We ran r2SCAN meta-GGA on La1 O4 Sb1 (space group P2/c, #13) and found that its theoretical density is 6.37 g/cc and its atomisation energy per atom is 5.51 eV atom⁻¹.

We ran r2SCAN meta-GGA on Ba2ZrReO6 (space group P4/mmm) and found that its theoretical density is 7.67 g/cc, its E_hull (compound itself excluded from the hull) is 23 meV/atom and its atomisation energy per atom is 6.38 eV atom⁻¹.

We ran r2SCAN+rVV10 on Ag1 Ca1 O4 P1 (space group P3m1, #156) and found that its theoretical density is 4.51 g/cc, its E_hull (compound itself excluded from the hull) is 111 meV/atom and its atomisation energy per atom is 5.24 eV atom⁻¹.

When Fe13 Sb1 Zr6 (space group I4/mcm, #140) is calculated with r2SCAN meta-GGA, the theoretical density is 7.21 g/cc, the E_hull (compound itself excluded from the hull) is 136 meV/atom, the atomisation energy per atom is 4.97 eV atom⁻¹ and the density of states at the Fermi level is 0.63 per eV per atom.